TaSr2RbO5 (0 1 0) surface (#71), film thickness 12.5 Å by HSE12s -> ionization energy 5.96 eV
MnSe (P63mc), (10-10) surface, 3.6 Å film by SCAN+rVV10 (remark: not the ground state) -> ionization energy 4.69 eV